r²SCAN gives a neutral Hg-on-Cd antisite in rhombohedral CdHgSeTe (R3m) (28-atom supercell, referenced to the pure elements) a formation energy of 0.8 eV.

GGA-PBEsol predicts that a neutral missing La atom in tetragonal MgLaSn (P4/nmm) (24-atom supercell, referenced to the pure elements) has a formation energy of 2.4 eV.